First-principles data

formula	space group	system	method	remark	result
single Pt atom adsorbed on monolayer 1T-PtSe2	-	-	r2SCAN+rVV10	this method missed its lab check on barriers	minimum activation energy for surface diffusion by hopping 0.091 eV
Al(dmap)I2 adsorbed on Al-terminated Ni2Al3(10-11)	-	dmap: 1-dimethylamino-2-propoxide	optB88-vdW//rev-vdW-DF2	the same calculation in rev-vdW-DF2 missed its lab check on binding energies; some starts fell apart, so it may be short-lived	harmonic ΔG_ads at 200 °C, 10 Pa -0.73 eV; harmonic ΔG_ads at 300 °C, 10 Pa -0.44 eV; harmonic ΔG_ads at 400 °C, 10 Pa -0.15 eV
HF attack on a Si(OH)2F-OSiH3 cluster representing SiO2 with Si–O bond rupture in aqueous medium	-	extra explicit waters: 2, etchant: 1 M, mechanism: associative	LC-ωPBE-D3(BJ)/SMD//B3LYP-D4	this method missed its lab check	ΔG‡ at 25 °C (maximum rise in G from the reactants or any prior minimum) 50.9 kJ/mol; per-bond log10 TST rate (rate in s⁻¹) for 1 M etchant at T = 25 °C 3.9
reaction Ir(CH2CHCHCH2)(Cp)* → Ir(CH2CHCHCH2)* + (Cp)* on Ir(111) precovered with 5.6 CO per nm²	-	1.61 nm² surface supercell	RPBE//rev-vdW-DF2	the saddle is mainly another motion than the bond's breaking; the clean surface's value is doubtful	ΔΔE_TS (covered − clean, each vs. gas phase) 0.84 eV
the reaction SiF4* → SiF3* + F* on Si-terminated IrSi(011) (axes b < a < c) precovered with 5.1 Cl per nm²	-	1.57 nm² cell	optB88-vdW//rev-vdW-DF2	not checked against measurements	energy change of the surface reaction, each species adsorbed on its own 0.12 eV
reaction Ti(N(CH3)2)4* → Ti(N(CH3)2)3* + N(CH3)2* on Si-terminated C54-TiSi2(111) precovered with 7.7 CH3 per nm²	-	1.82 nm² surface supercell	harmonic transition-state theory on RPBE//rev-vdW-DF2	the surface itself rearranges; the barrier may be too high, as the path starts above the reactants' lowest state; the layer rearranges into a higher form than its reference, and a lower one may exist; may be too fast, as any rise to the separated fragments isn't counted; the reactant is unbound in this method, so this means little	log10 of the forward rate constant in s⁻¹ at 200 °C -29.9; log10 of the forward rate constant in s⁻¹ at 300 °C -22.9; log10 of the forward rate constant in s⁻¹ at 400 °C -18.1
MnCl2 (bulk)	R-3m	etch reaction MnCl2(s) + H(Me2amd)(g) → MnCl(Me2amd)(g) + HCl(g) (Me2amd = N,N'-dimethylacetamidinate)	rev-vdW-DF2//r2SCAN+rVV10	only r2SCAN+rVV10 has a lab check's verdict	overall reaction energy per atom removed 2.26 eV
zinc-blende gallium arsenide	-	Pd atom occupying a Ga lattice site (Pd_Ga), charge -1, spin 1, about C3v symmetry, nucleus: As with 4 Ga at 2.44 to 2.45 Å, 6.25 Å from the atom with the most spin, mean of 3 alike	DD-PBE0 on HSE06 geometries	the ground state is unsure; sensitive to the k-mesh; the isotropic part lacks core polarization	⁷⁵As isotropic hyperfine coupling constant a_iso 8.94 MHz; axial hyperfine interaction parameter b for ⁷⁵As (where A∥ = a + 2b) 2.73 MHz
ZrSi2 (zirconium disilicide)	Cmcm	randomly distributed substitutional Cl on Si sites, defect-to-lattice-site ratio 5.9:100, corresponding to 9% of the silicon positions	LDA on PBEsol geometries	-	Fermi-level DOS per atom 0.33 states/(eV atom)
W substituting for Ni at the Σ5 (210)[001] symmetric tilt grain boundary in CsCl-type NiAl	-	1.36 solute atoms per nm²	DFT-PBEsol	not checked against measurements	ΔE_seg, most stable site, referenced to the like site in bulk NiAl (negative for binding) -0.29 eV
zinc-blende Si0.5Ge0.5	-	Mn at an interstitial site (Mn_i), an ordered alloy, charge +2, spin 5/2, about Td symmetry, nucleus: Mn with 4 Si at 2.51 to 2.52 Å and 6 Ge at 2.83 Å, part of the defect and with the most spin	DD-PBE0 on HSE06 geometries	transition-metal guests' couplings missed their lab check; the orbital term is left out, and may be large	isotropic ⁵⁵Mn HFC a_iso -77.8 MHz; ⁵⁵Mn dipolar HFC constant (A∥ − A_iso)/2 0.00 MHz
amorphous In-Ga oxide (In:Ga = 1:2)	-	Ga atom (neighbours O at 1.84, 1.88 and 1.90 Å; H at 1.51 Å; nearest metal In at 2.85 Å; 1.51 Å from the defect) at an O vacancy holding one H (charge -1; as H on metal; the missing O was bonded to 1 In and 2 Ga; nearest metals Ga at 1.7 Å, Ga at 1.9 Å, In at 2.2 Å, In at 3.2 Å and Ga at 3.5 Å)	DFT-r2SCAN	such values missed their lab check; a learned potential made the glass; the structure isn't a minimum in HSE06; metals trap two of the electrons, and in HSE06 such forms are almost never as stable as charge +1	⁷¹Ga NMR quadrupolar coupling parameter C_Q -34.2 MHz; electric field gradient asymmetry parameter 0.24